| compound | space group | system | functional | result |
|---|---|---|---|---|
| TiMoB4 | P6/mmm | neutral B monovacancy (VB), 24-atom cell, from the pure elements | PET-OMAD-S (machine-learned potential) | formation energy 1.03 eV |
| Hf4Co7Ge6 | Im-3m | In on the Hf site (InHf), 1 in 8 | PET-OMat-S (machine-learned potential) | substitution energy 2.48 eV |